Calculated properties

When one Al atom adsorbed on the Cu(111) slab with an applied equibiaxial tensile strain of 3% is calculated with transition-state theory on RPBE with r2SCAN+rVV10's prefactor (remark: not checked against measurements; only a scale, as the barrier is under 3 kT), the k$_{hop}$ per path along the easiest direction (T = 25 °C) is 6.4e+11 s⁻¹, the k$_{hop}$ per path along the easiest direction (T = 100 °C) is 8.5e+11 s⁻¹, the k$_{hop}$ per path along the easiest direction (T = 250 °C) is 1.2e+12 s⁻¹ and the k$_{hop}$ per path along the easiest direction (T = 400 °C) is 1.4e+12 s⁻¹. We ran transition-state theory on PBEsol on an isolated F adatom on W(211) (remark: the same calculation in r2SCAN+rVV10 missed its lab check on barriers) and found that its k$_{hop}$ per path along the easiest direction (T = 25 °C) is 3.6e+07 s⁻¹, its k$_{hop}$ per path along the easiest direction (T = 100 °C) is 4.1e+08 s⁻¹, its k$_{hop}$ per path along the easiest direction (T = 250 °C) is 6.7e+09 s⁻¹ and its k$_{hop}$ per path along the easiest direction (T = 400 °C) is 3.1e+10 s⁻¹. We ran transition-state theory on rev-vdW-DF2 on an isolated Os adatom on the bare RuAl(110) surface (remark: the same calculation in r2SCAN+rVV10 missed its lab check on barriers) and found that its k$_{hop}$ per path along the easiest direction (T = 25 °C) is 5.9e-07 s⁻¹, its k$_{hop}$ per path along the easiest direction (T = 100 °C) is 0.0031 s⁻¹, its k$_{hop}$ per path along the easiest direction (T = 250 °C) is 55 s⁻¹ and its k$_{hop}$ per path along the easiest direction (T = 400 °C) is 12000 s⁻¹. When atomic Rh on a single PtSe$_{2}$ sheet (1T polytype, isolated adatom) is calculated with transition-state theory on r2SCAN+rVV10 (remark: this method missed its lab check on barriers), the k$_{hop}$ per path along the easiest direction (T = 25 °C) is 2400 s⁻¹, the k$_{hop}$ per path along the easiest direction (T = 100 °C) is 180000 s⁻¹, the k$_{hop}$ per path along the easiest direction (T = 250 °C) is 2.3e+07 s⁻¹ and the k$_{hop}$ per path along the easiest direction (T = 400 °C) is 3.5e+08 s⁻¹. When an isolated Ir atom adsorbed on graphene at +3% biaxial strain is calculated with transition-state theory on r2SCAN+rVV10 (remark: this method missed its lab check on barriers; only a scale, as the barrier is under 3 kT), the k$_{hop}$ per path along the easiest direction (T = 25 °C) is 1.2e+11 s⁻¹, the k$_{hop}$ per path along the easiest direction (T = 100 °C) is 1.8e+11 s⁻¹, the k$_{hop}$ per path along the easiest direction (T = 250 °C) is 3e+11 s⁻¹ and the k$_{hop}$ per path along the easiest direction (T = 400 °C) is 4e+11 s⁻¹. When a single Ti adatom on Pt(111) under 3% of biaxial tension is calculated with transition-state theory on r2SCAN+rVV10 with PBEsol's prefactor (remark: not checked against measurements; the slab's magnetism may be an artefact), the k$_{hop}$ per path along the easiest direction (T = 25 °C) is 640000 s⁻¹, the k$_{hop}$ per path along the easiest direction (T = 100 °C) is 1.5e+07 s⁻¹, the k$_{hop}$ per path along the easiest direction (T = 250 °C) is 5.6e+08 s⁻¹ and the k$_{hop}$ per path along the easiest direction (T = 400 °C) is 4.1e+09 s⁻¹. We ran transition-state theory on RPBE with r2SCAN+rVV10's prefactor on an isolated Co adatom on the bare ZrN(100) surface (remark: the same calculation in r2SCAN+rVV10 missed its lab check on barriers; the program warned about an electronic state) and found that its k$_{hop}$ per path along the easiest direction (T = 25 °C) is 50 s⁻¹, its k$_{hop}$ per path along the easiest direction (T = 100 °C) is 8200 s⁻¹, its k$_{hop}$ per path along the easiest direction (T = 250 °C) is 2.8e+06 s⁻¹ and its k$_{hop}$ per path along the easiest direction (T = 400 °C) is 7.1e+07 s⁻¹. When the Pd monomer on monolayer WSe$_{2}$ is calculated with transition-state theory on r2SCAN+rVV10 (remark: this method missed its lab check on barriers), the k$_{hop}$ per path along the easiest direction (T = 25 °C) is 7.3e+06 s⁻¹, the k$_{hop}$ per path along the easiest direction (T = 100 °C) is 1.1e+08 s⁻¹, the k$_{hop}$ per path along the easiest direction (T = 250 °C) is 2.3e+09 s⁻¹ and the k$_{hop}$ per path along the easiest direction (T = 400 °C) is 1.3e+10 s⁻¹. We ran transition-state theory on rev-vdW-DF2 with r2SCAN+rVV10's prefactor on a single Pb atom adsorbed on TiN(111) with a monolayer of NH in the positions the next N layer would occupy (remark: the same calculation in r2SCAN+rVV10 missed its lab check on barriers; an idealized termination) and found that its k$_{hop}$ per path along the easiest direction (T = 25 °C) is 7.7e+06 s⁻¹, its k$_{hop}$ per path along the easiest direction (T = 100 °C) is 1.1e+08 s⁻¹, its k$_{hop}$ per path along the easiest direction (T = 250 °C) is 2.2e+09 s⁻¹ and its k$_{hop}$ per path along the easiest direction (T = 400 °C) is 1.2e+10 s⁻¹. When a single Mg adatom on θ-TaN(0001), with a full layer of NH in the places of the next N is calculated with transition-state theory on rev-vdW-DF2 (remark: the same calculation in r2SCAN+rVV10 missed its lab check on barriers; an idealized termination), the k$_{hop}$ per path along the easiest direction (T = 25 °C) is 250 s⁻¹, the k$_{hop}$ per path along the easiest direction (T = 100 °C) is 33000 s⁻¹, the k$_{hop}$ per path along the easiest direction (T = 250 °C) is 8.7e+06 s⁻¹ and the k$_{hop}$ per path along the easiest direction (T = 400 °C) is 1.9e+08 s⁻¹. We ran transition-state theory on RPBE with PBEsol's prefactor on a single Hf adatom on Ti(0001) (remark: the same calculation in r2SCAN+rVV10 missed its lab check on barriers; only a scale, as the barrier is under 3 kT) and found that its k$_{hop}$ per path along the easiest direction (T = 25 °C) is 4e+11 s⁻¹, its k$_{hop}$ per path along the easiest direction (T = 100 °C) is 5e+11 s⁻¹, its k$_{hop}$ per path along the easiest direction (T = 250 °C) is 6.4e+11 s⁻¹ and its k$_{hop}$ per path along the easiest direction (T = 400 °C) is 7.4e+11 s⁻¹. When a single Zr adatom on monolayer 1T-ZrS2 is calculated with transition-state theory on PBEsol with r2SCAN+rVV10's prefactor (remark: the same calculation in r2SCAN+rVV10 missed its lab check on barriers), the k$_{hop}$ per path along the easiest direction (T = 25 °C) is 1.5e-05 s⁻¹, the k$_{hop}$ per path along the easiest direction (T = 100 °C) is 0.047 s⁻¹, the k$_{hop}$ per path along the easiest direction (T = 250 °C) is 470 s⁻¹ and the k$_{hop}$ per path along the easiest direction (T = 400 °C) is 77000 s⁻¹. We ran transition-state theory on RPBE with r2SCAN+rVV10's prefactor on one Mn adatom on the Au(111) surface biaxially compressed by 1.5% (remark: not checked against measurements; only a scale, as the barrier is under 3 kT) and found that its k$_{hop}$ per path along the easiest direction (T = 25 °C) is 3.6e+11 s⁻¹, its k$_{hop}$ per path along the easiest direction (T = 100 °C) is 5.2e+11 s⁻¹, its k$_{hop}$ per path along the easiest direction (T = 250 °C) is 8e+11 s⁻¹ and its k$_{hop}$ per path along the easiest direction (T = 400 °C) is 1e+12 s⁻¹. When a single Mo adatom on monolayer WS2 under 1.5% of biaxial tension is calculated with transition-state theory on r2SCAN+rVV10 (remark: this method missed its lab check on barriers; the adatom is metastable, as it's lower once it enters or rearranges the surface; functionals disagree on its spin), the k$_{hop}$ per path along the easiest direction (T = 25 °C) is 4.4e+10 s⁻¹ and the k$_{hop}$ per path along the easiest direction (T = 100 °C) is 9.4e+10 s⁻¹. We ran transition-state theory on r2SCAN+rVV10 on an isolated Mn adatom on Ir(100) (remark: this method missed its lab check on barriers) and found that its k$_{hop}$ per path along the easiest direction (T = 25 °C) is 0.52 s⁻¹, its k$_{hop}$ per path along the easiest direction (T = 100 °C) is 200 s⁻¹, its k$_{hop}$ per path along the easiest direction (T = 250 °C) is 170000 s⁻¹ and its k$_{hop}$ per path along the easiest direction (T = 400 °C) is 7.4e+06 s⁻¹. When an isolated H adatom on Ag(110) is calculated with transition-state theory on r2SCAN+rVV10 (remark: this method missed its lab check on barriers; only a scale, as the barrier is under 3 kT), the k$_{hop}$ per path along the easiest direction (T = 250 °C) is 8.5e+11 s⁻¹ and the k$_{hop}$ per path along the easiest direction (T = 400 °C) is 1.6e+12 s⁻¹. We ran transition-state theory on rev-vdW-DF2 with r2SCAN+rVV10's prefactor on atomic Na on a single PtS$_{2}$ sheet (1T polytype, isolated adatom) (remark: the same calculation in r2SCAN+rVV10 missed its lab check on barriers) and found that its k$_{hop}$ per path along the easiest direction (T = 25 °C) is 1.1e+11 s⁻¹. We ran transition-state theory on PBEsol on an isolated Sn adatom on Rh(110) (remark: the same calculation in r2SCAN+rVV10 missed its lab check on barriers) and found that its k$_{hop}$ per path along the easiest direction (T = 25 °C) is 46000 s⁻¹, its k$_{hop}$ per path along the easiest direction (T = 100 °C) is 1.5e+06 s⁻¹, its k$_{hop}$ per path along the easiest direction (T = 250 °C) is 8.2e+07 s⁻¹ and its k$_{hop}$ per path along the easiest direction (T = 400 °C) is 7.5e+08 s⁻¹. When Al/WC(0001) (W-terminated, clean), single adatom is calculated with transition-state theory on RPBE with r2SCAN+rVV10's prefactor (remark: the same calculation in r2SCAN+rVV10 missed its lab check on barriers; only a scale, as the barrier is under 3 kT), the k$_{hop}$ per path along the easiest direction (T = 250 °C) is 1.8e+11 s⁻¹ and the k$_{hop}$ per path along the easiest direction (T = 400 °C) is 3.5e+11 s⁻¹. When a single Ta adatom on bare MgO(100) is calculated with transition-state theory on r2SCAN+rVV10 (remark: this method missed its lab check on barriers; assumes that the spin changes freely along the path; functionals disagree on its spin), the k$_{hop}$ per path along the easiest direction (T = 25 °C) is 650 s⁻¹, the k$_{hop}$ per path along the easiest direction (T = 100 °C) is 48000 s⁻¹, the k$_{hop}$ per path along the easiest direction (T = 250 °C) is 6.5e+06 s⁻¹ and the k$_{hop}$ per path along the easiest direction (T = 400 °C) is 9.8e+07 s⁻¹. We ran transition-state theory on RPBE on one Pt atom adsorbed on the Co(0001) slab with an applied equibiaxial tensile strain of 1.5% (remark: not checked against measurements; only a scale, as the barrier is under 3 kT) and found that its k$_{hop}$ per path along the easiest direction (T = 400 °C) is 1e+11 s⁻¹. We ran transition-state theory on r2SCAN+rVV10 on an isolated Sn adatom on Os(0001) (remark: this method missed its lab check on barriers) and found that its k$_{hop}$ per path along the easiest direction (T = 25 °C) is 6e+09 s⁻¹, its k$_{hop}$ per path along the easiest direction (T = 100 °C) is 1.8e+10 s⁻¹ and its k$_{hop}$ per path along the easiest direction (T = 250 °C) is 6.3e+10 s⁻¹. When an individual Pd adatom on the Ru(0001) slab with all fcc sites occupied by H atoms is calculated with transition-state theory on RPBE with r2SCAN+rVV10's prefactor (remark: the same calculation in r2SCAN+rVV10 missed its lab check on barriers), the k$_{hop}$ per path along the easiest direction (T = 25 °C) is 1e+07 s⁻¹, the k$_{hop}$ per path along the easiest direction (T = 100 °C) is 1.1e+08 s⁻¹, the k$_{hop}$ per path along the easiest direction (T = 250 °C) is 1.8e+09 s⁻¹ and the k$_{hop}$ per path along the easiest direction (T = 400 °C) is 8e+09 s⁻¹. We ran transition-state theory on RPBE with r2SCAN+rVV10's prefactor on a single Nb atom adsorbed on Nb(100) (remark: the same calculation in r2SCAN+rVV10 missed its lab check on barriers) and found that its k$_{hop}$ per path along the easiest direction (T = 25 °C) is 0.020 s⁻¹, its k$_{hop}$ per path along the easiest direction (T = 100 °C) is 15 s⁻¹, its k$_{hop}$ per path along the easiest direction (T = 250 °C) is 28000 s⁻¹ and its k$_{hop}$ per path along the easiest direction (T = 400 °C) is 1.9e+06 s⁻¹.